Calculated properties

| Compound | Symmetry | System | Functional | Result |
|---|---|---|---|---|
| AgNi2VS4 | No. 111 | +2.4% [110] uniaxial strain, lateral dimensions fixed | DFT-LDA | magnetization M 0.20 μB per atom |
| Ga2TeSe | No. 166 | - | BEEF-vdW | lowest optical phonon frequency at Γ (imaginary shown as negative) 49.68 cm^-1 |